Computed values

- alpha-aluminum oxide (R3̄c, no. 167), Hg incorporated on the Al sublattice, charge 0, spin 1/2, about C1 symmetry, nucleus: O with 4 Al at 1.84 to 2.00 Å, 6.01 Å from the atom with the most spin: DD-PBE0 on HSE06 geometries isotropic hyperfine parameter a for ¹⁷O -6.73 MHz, electron–nuclear dipolar coupling constant T for ¹⁷O (A∥ = A_iso + 2T) -3.48 MHz, oxygen-17 quadrupole coupling constant (QCC) 2.16 MHz, site spin magnetisation (Voronoi-cell integration) 0.019 electrons
- monoclinic ZrO2 (P21/c), S on O's site, charge +1, spin 1/2, on the O site with 3 Zr at a mean 2.09 Å, about C1 symmetry, nucleus: O with 3 Zr at 2.07 to 2.17 Å, 3.03 Å from the atom with the most spin: PBEsol on HSE06 geometries (remark: this charge is never the stable one) isotropic hyperfine parameter a for ¹⁷O -4.47 MHz, electron–nuclear dipolar coupling constant T for ¹⁷O (A∥ = A_iso + 2T) -4.16 MHz, oxygen-17 quadrupole coupling constant (QCC) 1.33 MHz, site spin magnetisation (Voronoi-cell integration) 0.030 electrons
- monoclinic hafnia, F incorporated on the O sublattice complexed with Sr incorporated on the Hf sublattice, charge 0, spin 1/2, on the O site with 3 Hf at a mean 2.08 Å, about C1 symmetry, nucleus: O with 2 Hf at 2.03 to 2.10 Å, 1 O at 2.09 Å and 1 Sr at 2.37 Å, with the most spin: r²SCAN on HSE06 geometries (remark: this charge is never the stable one; in a test radical the isotropic part was over 25% off the all-electron value) isotropic hyperfine parameter a for ¹⁷O -82.6 MHz, electron–nuclear dipolar coupling constant T for ¹⁷O (A∥ = A_iso + 2T) -86.9 MHz
- HfZrO4 (Pc), Sc on Hf's site next to Ta on Hf's site, polar orthorhombic phase, Hf and Zr in alternate (001) planes, charge -1, spin 1/2, about C1 symmetry, nucleus: O with 1 Ta at 2.05 Å, 2 Zr at 2.10 to 2.20 Å and 1 Sc at 2.39 Å, 2.05 Å from the atom with the most spin: r²SCAN on HSE06 geometries (remark: in a test radical the isotropic part was over 25% off the all-electron value) isotropic hyperfine parameter a for ¹⁷O 0.15 MHz, electron–nuclear dipolar coupling constant T for ¹⁷O (A∥ = A_iso + 2T) -2.21 MHz